Ba3Bi2O (Cmcm)
functional: r2SCAN+rVV10, for its lowest face
surface energy γ: 0.50 J/m^2
electron work function: 3.42 eV

antiperovskite SnSc3C
functional: DFT (PBEsol)
total magnetic moment per atom: 0.0 μ_B/atom

Nb2NaO4 (No. 57)
functional: r2SCAN meta-GGA
ΔEf: -2.6 eV per atom

BaGeTeO6 (P-6c2)
functional: r2SCAN meta-GGA
calculated smallest direct band-gap energy Eg,dir: 4.14 eV

Ir4Sc5Si10 (No. 127), (100) surface
functional: r2SCAN meta-GGA
electron work function: 4.2 eV

BeCdO2 (No. 122)
functional: G0W0@r2SCAN (with r2SCAN's spin-orbit coupling added)
calculated smallest direct gap from G0W0 with spin-orbit coupling: 3.53 eV
calculated difference between the direct and fundamental band gaps (G0W0+SOC): 0.11 eV

Cu3RbO2 (No. 164)
functional: r2SCAN meta-GGA
V/N: 19 Å³/atom

Cd2HgSe3 (No. 9)
functional: a fit to the RPA's screening (on r2SCAN's bands)
screening wave vector: 1.16 Å⁻¹

GaZn2O2N (No. 36), Co_i defect
functional: the study of a defect (r2SCAN, against HSE06's band edges)
defect formation energy E_f (EF at midgap, most favorable chemical potentials): 3.15 eV
midgap interstitial formation energy E_form relative to the elemental phase: 2.50 eV

InSiAs (No. 44)
functional: r2SCAN+rVV10
modulus of elasticity in shear: 38 GPa
modulus of elasticity in tension: 95 GPa

TaNiLaSrO6 (No. 8), (31-1) surface
functional: r2SCAN+U
E_surf: 1.3 J/m^2

Co3Fe4 (No. 166)
functional: r2SCAN meta-GGA
largest local moment: 2.87 μ_B
net magnetization: 2.43 T
Fermi-level spin polarization magnitude: 42 %
E(lowest non-FM order) − E(FM): 155 meV per magnetic atom